Calculated properties

At the r2SCAN ΔSCF on r2SCAN+rVV10 geometries level, an N atom (in C4H10N; bonded to 2 C, and to Si of the surface) of reacted SiH2(NEt2)2 (split into C4H12NSi (on Si) and C4H10N (on Si)) on bare Si(100) p(2×2) surface with tilted dimers (at a coverage of 0.42/nm²) (remark: its lab check passed, but had no case like this; other products may be lower) shows a core-level N 1s binding energy (from the vacuum level of the adsorbate-free surface, calibrated to one measured line) of 402.86 eV.

According to HSE06 on r2SCAN geometries, an O atom (bonded to 1 In, 1 Ga and 1 Zn; 3.42 Å from the defect) at an O vacancy (charge +2; the missing O was bonded to 1 In, 1 Ga and 1 Zn; nearest metals Ga at 2.0 Å, Zn at 2.3 Å, In at 2.8 Å, Ga at 3.1 Å and Zn at 3.1 Å) in a-InGaZnO (In:Ga:Zn = 1:4:1) (remark: such values missed their lab check; a learned potential made the glass; includes a lasting rearrangement of the glass) has a quadrupole coupling C_Q of ¹⁷O of 6.05 MHz.

According to r2SCAN+rVV10, a 6-atom palladium nucleus on the clean ZrN(100) surface (most stable isomer lying flat on the surface) (remark: the flat form isn't level) has a shortest Pd-Pd distance within the cluster of 2.59 Å, a shortest distance to a surface N atom of 2.07 Å, a net Bader charge on the cluster of -2.62 e, a net Hirshfeld spin moment on the cluster of 0.0 μB and an adhesion energy against the free cluster frozen in this shape (positive if bound) of 13.45 eV.

According to HSE06, C_i near SiO2/4H-SiC on the polar (0001) and (0001̄) faces (model 3) (3.6 Å into the 4H-SiC from interface 2, the C face, (000-1), of 4H-SiC against SiO2, bonded to 1 C + 3 Si at charge +2, bonded to 1 C + 3 Si at charge -2) (remark: one site in one model; this method missed its lab check) has an effective correlation energy U (charge +1) of 0.69 eV.

At the r²SCAN level, an In atom (with a share of the trapped electrons; neighbours O at 2.03, 2.15 and 2.17 Å; nearest metal Zn at 2.50 Å; 1.77 Å from the defect) at an O vacancy with one H 3.4 Å away (charge -1; as H on metal; the missing O was bonded to 4 Zn; the metals nearest to the vacant site are In at 1.8 Å, Zn at 1.9 Å, Zn at 1.9 Å, Zn at 2.7 Å and Zn at 3.1 Å) in amorphous ternary oxide containing indium and zinc in a mole ratio of 1 to 3 (remark: a learned potential made the glass; it may ionize in a larger cell; metals trap two of the electrons, and in HSE06 such forms are almost never as stable as charge +1) shows a gain of s electrons in the atom's sphere (relative to the same atom without the defect) of 0.16.

At the LAK ΔSCF on r2SCAN geometries level, a Ga atom (with a share of the trapped electrons; neighbours O at 1.87, 1.97 and 1.98 Å; nearest metal Zn at 2.60 Å; 1.54 Å from the defect) at an O vacancy with one H 2.0 Å away (charge -1; as H on metal; the missing O was bonded to 2 Ga and 2 Zn; the metals nearest to the vacant site are Ga at 1.5 Å, Zn at 1.6 Å, Ga at 2.0 Å, Zn at 2.7 Å and Zn at 2.8 Å) in amorphous ternary oxide containing gallium and zinc in a mole ratio of 2 to 1 (remark: not checked against measurements; a learned potential made the glass; metals trap two of the electrons; without the cell's charged background, about 0.2 eV higher per unit of positive charge) shows a core-level Ga 2p binding-energy shift (relative to its element's mean in the defect-free film) of -0.91 eV.

According to PBEsol on rescaled r2SCAN geometries, nitrogen diffusing interstitially in ruthenia (space group P42/mnm, #136) (stable configuration: substitutional N on the O sublattice plus the ejected O atom) (remark: not checked against measurements; run without spin, though r2SCAN would give the crystal moments) has a migration barrier for diffusion in three dimensions (without zero-point energy) of 1.30 eV and a migration barrier for diffusion in three dimensions (with zero-point energy from r2SCAN) of 1.26 eV.

According to rev-vdW-DF2//r2SCAN+rVV10, the etch step *Ta + *Cl → TaCl(g) (the Ta is an adatom, and takes Cl from the terrace) on Ta(110) with 0.8 Cl per nm² on its terrace (1.23 nm² cell) (remark: not checked against measurements; its electronic state is in doubt; the open-shell product is less sure) has a reaction energy (to the separated products) of 7.04 eV, a desorption energy of the gaseous product of 6.59 eV and a desorption energy of the gaseous product (from its lowest adsorbed form found) of 6.61 eV.

At the r2SCAN+rVV10 level, HCl-treated MoO3(010) (alpha phase, bare before treatment, 5.4 molecules adsorbed per nm²) (lateral cell area of 1.29 nm²) (remark: a rebuilt layer, which a real surface needn't reach; from a provisional projection; the slab may be too thin) shows a mean Cl-Mo ICOHP (added Cl bonded to 1 Mo) of -4.81 eV and a mean Cl-Mo bond order ICOBI (added Cl bonded to 1 Mo) of 0.88.

According to r2SCAN+rVV10, the etch step (*NH)SiF(CH3)2 + HF(g) + NH3(g) → *NH2 + NH3(g) + SiF2(CH3)2(g) (HF breaking the last Si-N back bond, with NH3 as the proton's relay) on OH-terminated SiO2(101) (α-cristobalite, single silanols, 4.9 OH nm⁻²) (periodic slab with a lateral area of 1.63 nm²) has a change in the cell's outward dipole (after the step, with any gaseous product gone, from the surface before the step) of -0.26 e Å.

According to RPBE//rev-vdW-DF2, the CH3CO/Rh(100) adsorption system (remark: the same calculation in rev-vdW-DF2 missed its lab check) has a formation energy (against CH4(g), H2O(g) and H2(g)) of 2.14 eV.

At the HSE06 on r2SCAN geometries level, a Zn atom (bonded to 5 O; 3.45 Å from the defect) at an O vacancy (charge 0; the missing O was bonded to 2 In and 2 Zn; nearest metals Zn at 1.5 Å, In at 1.9 Å, In at 2.0 Å, Zn at 2.9 Å and Zn at 3.5 Å) in amorphous In-Ga-Zn oxide (In:Ga:Zn = 5:1:3) (remark: such values missed their lab check; a learned potential made the glass; the structure isn't a minimum in HSE06) shows a quadrupole coupling C_Q of ⁶⁷Zn of -12.0 MHz.

According to PBEsol ΔSCF on r2SCAN+rVV10 geometries, a Cl atom (bonded to Al, and to Zr of the surface; one of 2 alike) of intact adsorbed AlCl3 on clean (-111)-oriented monoclinic ZrO2 surface (at a coverage of 0.75/nm²) (remark: not checked against measurements; at best metastable, as a reacted form is lower) has a core-level Cl 2p3/2 binding-energy shift (relative to Cl bonded to Al in gaseous AlCl3) of -2.08 eV.

According to r2SCAN ΔSCF on HSE06 geometries, an O atom (bonded to 2 Al at 1.71 to 2.11 Å and 1 Ga at 1.85 Å; 1.5 Å from the defect's centre; 0.9 Å into the amorphous Al2O3 from the interface) at an O vacancy (charge +2; at the interface) in a stack of Al2O3-covered, cation-terminated In0.5Ga0.5As(001) (remark: atoms' shifts narrowly missed their lab check; one small model of the interface; the alloy is an ordered stand-in) has a core-level O 1s binding-energy shift (relative to the same atom without the defect) of 0.61 eV.

At the r2SCAN ΔSCF level, the O atom (of those within 4 Å) whose 1s level changes most at an O vacancy (charge 0) in a-InGaZnO (In:Ga:Zn = 1:3:6) (remark: not checked against measurements; a learned potential made the glass; some sites may ionize in a larger cell; some sites include a lasting rearrangement of the glass) shows a core-level O 1s binding-energy shift (relative to its element's mean in the defect-free film, mean over the 9 sites where it's bonded to 1 Ga and 3 Zn) of 0.07 eV, a core-level O 1s binding-energy shift (relative to its element's mean in the defect-free film, mean over the 5 sites where it's bonded to 1 In, 1 Ga and 2 Zn) of 0.14 eV and a core-level O 1s binding-energy shift (relative to its element's mean in the defect-free film, mean over the 3 sites where it's bonded to 1 In and 3 Zn) of -0.27 eV.

According to r2SCAN ΔSCF on r2SCAN+rVV10 geometries, an O atom (bonded to C and Si, and to Ru of the surface; one of 2 alike) of intact adsorbed (3-aminopropyl)triethoxysilane on Ru(0001) slab with an ordered (2×2) overlayer of O adatoms in threefold hcp positions (¼ monolayer) (at a coverage of 0.57/nm²) (remark: its lab check passed, but had no case like this) has a core-level O 1s binding energy (from the Fermi level, calibrated to one measured line) of 532.33 eV.

According to HSE06, Mg on Al's site next to Y on Al's site in wurtzite AlN (space group P63mc) (charge +1, spin 1, about C1 symmetry) has a net spin on all the Al atoms of -0.01 electrons, a net spin on all the Mg atoms of 0.03 electrons, a net spin on all the N atoms of 1.92 electrons and a net spin on all the Y atoms of 0.06 electrons.

According to HSE06 on r2SCAN geometries, an O atom (bonded to 1 In and 1 Ga; 3.86 Å from the defect) at interstitial H (charge +1; as a hydroxyl; nearest metals Ga at 2.6 Å, In at 2.7 Å, In at 2.7 Å, Zn at 3.2 Å and Ga at 3.2 Å) in a-InGaZnO (In:Ga:Zn = 2:3:1) (remark: such values missed their lab check; a learned potential made the glass; includes a lasting rearrangement of the glass) has a quadrupole coupling C_Q of ¹⁷O of -6.49 MHz.

According to HSE06, the yttrium–lanthanum complex (Y_Hf–La_Hf) in polar orthorhombic hafnium(IV) oxide (space group Pca21, #29) (charge -1, spin 1/2, about C1 symmetry, nucleus: La with 8 O at 2.29 to 3.08 Å, part of the defect, 2.29 Å from the atom with the most spin) (remark: this charge is never the stable one; the electron may be partly the host's own; the isotropic part lacks core polarization) has an isotropic ¹³⁹La hyperfine coupling a of 148 MHz and an axial ¹³⁹La hyperfine coupling b (A∥ = a + 2b) of 55.4 MHz.

At the HSE06 level, the vacancy–manganese complex (V_Ga–Mn_Ga) in wurtzite gallium mononitride (charge +2, spin 5/2, about Cs symmetry, nucleus: N with 3 Ga at 1.93 to 1.94 Å, 5.13 Å from the atom with the most spin) (remark: a state with opposed spins is lower; the ground state is unsure) shows a principal ¹⁴N hyperfine value (smallest in size) of -1.03 MHz, a principal ¹⁴N hyperfine value (middle in size) of -1.09 MHz, a principal ¹⁴N hyperfine value (largest in size) of 22.4 MHz and a core-polarization part of the isotropic ¹⁴N hyperfine coupling of -7.98 MHz.

According to HSE06, chromium incorporated on the boron sublattice (Cr_B) in cubic boron nitride (charge -1, spin 2, about Cs symmetry, nucleus: B with 4 N at 1.50 to 1.58 Å, 2.61 Å from the atom with the most spin) (remark: in a test radical the isotropic part was over 25% off the all-electron value) has an isotropic ¹¹B hyperfine coupling a of 4.14 MHz and an axial ¹¹B hyperfine coupling b (A∥ = a + 2b) of 1.15 MHz.

According to transition-state theory on PBEsol with r2SCAN+rVV10's prefactor, Nb_1 on Cu(110) (remark: the same calculation in r2SCAN+rVV10 missed its lab check on barriers; the adatom is metastable, as it's lower once it enters or rearranges the surface; functionals disagree on its spin; the prefactor is assumed, and may be tenfold off; only a scale, as the barrier is under 3 kT) has a rate per path of exchange with a surface atom (250 °C) of 1.1e+11 s⁻¹ and a rate per path of exchange with a surface atom (400 °C) of 2.1e+11 s⁻¹.

According to LC-ωPBE-D3(BJ)/SMD//B3LYP-D4, the wet-etch reaction in which aqueous HF2⁻ breaks the Ge-Ge bond of germanium modeled as a Ge(GeH3)(OH)2-GeH3 cluster (etchant at 1 mol/L, no additional explicit waters, associative path) (remark: this method missed its lab check; with so few waters the barrier may be far off; ωB97M-V's barriers for Ge and SiGe are far above those from measured etch rates) has a Gibbs energy barrier at 25 °C (largest rise from the reactants or any minimum reached first) of 120.6 kJ/mol and a log10 of the Eyring rate per bond in s⁻¹ (25 °C, 1 mol/L of etchant) of -8.3.

At the HSE06 level, B on Si's site with added H near the interface of SiO2 on Si0.75Ge0.25(001) strained to Si (3.5 Å from interface 1 on the Si0.75Ge0.25 side) (remark: one site in one model) shows a net spin moment (charge state 0) of 0.00 μB.

According to B3LYP-D4/C-PCM, the first intermediate along the pathway for aqueous Ga–As cleavage by HF in GaAs modeled as the Ga(OH)2(H2O)-AsH2 cluster (no further explicit waters, etchant at 1 mol/L, a path on which the metal first binds the new group; at this point: with the bond whole and a new group other than water on the metal) has a Ga-As distance (bond to the leaving group) of 2.419 Å, a Ga-F distance (new bond) of 1.842 Å and an angle between the new bond and the bond to the leaving group of 117 degrees.

At the optB88-vdW//rev-vdW-DF2 level, the reaction 5 MoO2Cl2(g) + 3 SiCl4(g) + 21 H2(g) → Mo5Si3(s) + 22 HCl(g) + 10 H2O(g) (remark: this method missed its lab check, putting depositions too far uphill) shows an electronic reaction energy of 10.99 eV, a reaction free energy with each gas at 1 bar (200 °C) of 9.71 eV, a reaction free energy with each gas at 1 bar (300 °C) of 9.06 eV and a reaction free energy with each gas at 1 bar (400 °C) of 8.44 eV.

At the ωB97M-V/SMD//B3LYP-D4 level, the aqueous cleavage of the Si-O bond of Si(OH)3-OH by H3PO4 (1 further explicit water, etchant at 1 mol/L, associative path) (remark: this method missed its lab check; in ωB97M-V/SMD it lies below a neighboring minimum, so is no barrier from that side) shows a Gibbs energy of the first transition state relative to the separated reactants (Si-O forms and H transfer, 25 °C) of 48.9 kJ/mol.

At the RPBE//rev-vdW-DF2 level, Ti(CH3CH(CH3)OH)(NH2) adsorbed on N/Ti-terminated TiN(100) (remark: the same calculation in rev-vdW-DF2 missed its lab check; some starts fell apart, so it may be short-lived) shows a formation energy (against Ti(s), CH4(g), H2O(g), NH3(g) and H2(g)) of 3.17 eV.

According to a mean-field microkinetic model on optB88-vdW//rev-vdW-DF2 (worse than guessing on published processes), thermal ALD of NiAl on Al/Ni-terminated NiAl(110) from Ni(tmeda)Cl2, then Al(CH3CH(CH2)CH3)3 (doses: 10 Pa for 2 s then 100 Pa for 10 s, with 5 s purges, tmeda: tetramethylethylenediamine) (remark: this model missed its lab check; the model has no sink for the precursor's carbon, so any that stays limits growth; no growth of NiAl, with solid C favoured; that may be false, as this functional puts deposition too far uphill; not yet steady; a gap in growth may be false, as a full layer can jam in the model) has a net Al growth per cycle (100 °C) of 0.00 atoms/nm², a net Ni growth per cycle (100 °C) of 0.00 atoms/nm², a net Al growth per cycle (200 °C) of 0.00 atoms/nm² and a net Ni growth per cycle (200 °C) of 0.00 atoms/nm².

At the HSE06 on r2SCAN+rVV10 geometries level, layered hexagonal ZnO alloyed with Li and B (8.33% and 8.33% of the cation sublattice, respectively), flat layers imposed (0 GPa, Zn40Li4B4O48 quasirandom supercell, single configuration) (remark: not checked against measurements) shows a highest filled level relative to the wurtzite phase's (aligned at the anions) of 0.12 eV and a lowest empty level relative to the wurtzite phase's (aligned at the anions) of -0.04 eV.

According to r2SCAN ΔSCF on r2SCAN+rVV10 geometries, an O atom (bonded to C, and to Zn of the surface) of intact adsorbed dicobalt hexacarbonyl tert-butylacetylene on bare amorphous InGaZnO4 (coverage 0.86 per nm²) (remark: not checked against measurements; one small patch, and a learned potential made the glass) has a core-level O 1s binding-energy shift (relative to O bonded to C in gaseous CCTBA) of 0.16 eV.

At the r2SCAN on r2SCAN+rVV10 geometries level, reacted SiH3(NiPr2) (split into C6H16ClNSi (with Cl from the slab, with no bond to the surface) and H (on Ge)) on Si0.5Ge0.5(100)-(2×1) with the dangling bond of every dimer atom saturated by one Cl (at a coverage of 0.82/nm²) (remark: one random arrangement of the alloy; other products may be lower) shows a shift of the vacuum level by the adsorbate (relative to the adsorbate-free surface) of -0.52 eV.